compound, space group, functional, result
CsAg3Te2, C2/m, r²SCAN+rVV10, atomic volume 29 Å³/atom
SrAu3Ge, P4/nmm, r2SCAN meta-GGA, D_calc 11.27 g/cm3; formation energy with respect to competing phases -26 meV atom⁻¹; E_coh per atom 3.74 eV/atom; density of states at the Fermi energy 0.43 per eV per atom
AgGaI4, Pmn21, r²SCAN+rVV10, theoretical bandgap energy 2.6 eV
ZrNbC2, R-3m, derived from the RPA on formation and cohesion (on PBEsol's orbitals), "gravimetric heat of formation (RPA, exothermic positive) 1.613 kJ/g"
La2YAuO4, P4/mmm, DFT (PBE), theoretical minimum direct energy gap 1.38 eV
Sr3La2Mn2O9, I4mm, r²SCAN+U, atomic volume 14 Å³/atom
La2ICl2, C2/m, a fit to the RPA's screening (on r²SCAN's bands), range-separation parameter μ 1.18 Å⁻¹
V2ReNi, Fm-3m, r2SCAN meta-GGA, formation enthalpy -0.2 eV/atom
Lu3InS6, Fdd2, r2SCAN meta-GGA, total magnetic moment per atom 0.0 μB/atom
MnIrAs, Pnma, r2SCAN meta-GGA, D_calc 11.57 g/cm3; formation energy with respect to competing phases 166 meV atom⁻¹; E_coh per atom 4.73 eV/atom; density of states at the Fermi energy 0.44 per eV per atom
PaNSe, R-3m, r²SCAN+rVV10, D_calc 8.64 g/cm3; formation energy with respect to competing phases 139 meV atom⁻¹; E_coh per atom 6.71 eV/atom
Ti5SnS4, R-3m, DFT (PBE), bulk modulus 124 GPa
Y6PdI10, P-1, HSE06 hybrid DFT, theoretical minimum direct energy gap 0.86 eV; theoretical band gap in the presence of spin-orbit coupling 0.75 eV
K2Be2O3, I213, r2SCAN meta-GGA, D_calc 2.25 g/cm3; formation energy with respect to competing phases 84 meV atom⁻¹; E_coh per atom 4.78 eV/atom
Pb3W2Tc2O13, P1, r²SCAN+U, largest atomic magnetic moment 1.51 μ_B; μ_0M_s 0.00 T
Rb3KSe2, R-3m, r2SCAN meta-GGA, total magnetic moment per atom 0.0 μB/atom